Simulation summary

Calculations on tetragonal ZrH2 with PBEsol yield a ρ(300 K) for 8 nm × 8 nm wire of 33.1 μΩ·cm.
Calculations on GaHf2SbTe2 [P-4m2, #115] with PBEsol yield a ρ(300 K) for 8 nm × 8 nm wire of 88.3 μΩ·cm.
Calculations on Cs3Ga8Sn [I-4m2] with PBEsol yield a ρ(300 K) for 8 nm × 8 nm wire of 154.8 μΩ·cm.
With PBEsol, we obtain for Li3NiSi [R3m] a ρ(300 K) for 8 nm × 8 nm wire of 17.3 μΩ·cm.
Calculations on ullmannite-type PdSbS [P213] with PBEsol yield a ρ(300 K) for 8 nm × 8 nm wire of 107.9 μΩ·cm.
Calculations on CeNi4Ga [Cmmm, #65] with PBEsol yield a ρ(300 K) for 8 nm × 8 nm wire of 34.6 μΩ·cm.
Calculations on PbNbS2 [P63/mmc] with PBEsol yield a ρ(300 K) for 8 nm × 8 nm wire of 22.5 μΩ·cm.
Calculations on Li2MgPb [F-43m, #216] with PBEsol yield a ρ(300 K) for 8 nm × 8 nm wire of 120.0 μΩ·cm.